Calculated properties

- B1 MgO, fluorine substituting for oxygen paired with scandium substituting for magnesium, in its lowest form at each charge: HSE06 (remark: the pair may not be bound; the supercell may bias an open shell's anisotropy; not checked against measurements) ε(+2/+1) − E_VBM at ΔV/V = -1.5% (hydrostatic) 5.528 eV, ε(+2/+1) − E_VBM at ΔV/V = +1.5% (hydrostatic) 5.533 eV, (+2/+1) transition level above the valence band maximum under -2% biaxial (001) in-plane strain, for the lowest-energy orientation 5.433 eV, (+2/+1) transition level above the valence band maximum under +2% biaxial (001) in-plane strain, for the lowest-energy orientation 5.486 eV, (+2/+1) charge transition level above the VBM at -1% strain under uniaxial stress along [110], most favorable defect orientation 5.485 eV, (+2/+1) charge transition level above the VBM at +1% strain under uniaxial stress along [110], most favorable defect orientation 5.470 eV
- beta-Si₃N₄, titanium substituting for silicon paired with a hydrogen interstitial defect, in its lowest form at each charge: HSE06 (remark: the supercell may bias an open shell's anisotropy; not checked against measurements) ε(+1/0) − E_VBM at ΔV/V = -1.5% (hydrostatic) 2.796 eV, ε(+1/0) − E_VBM at ΔV/V = +1.5% (hydrostatic) 2.720 eV, (+1/0) charge transition level above the VBM at -2% biaxial strain in the (001) plane 2.757 eV, (+1/0) charge transition level above the VBM at +2% biaxial strain in the (001) plane 2.772 eV, (+1/0) charge transition level above the VBM at -1% strain under uniaxial stress along [100], most favorable defect orientation 2.699 eV, (+1/0) charge transition level above the VBM at +1% strain under uniaxial stress along [100], most favorable defect orientation 2.718 eV